DFT results

When Bi₂FeAlO₆ (space group R3) is calculated with DFT-r2SCAN (remark: not the ground state), the calculated band gap is 1.7 eV.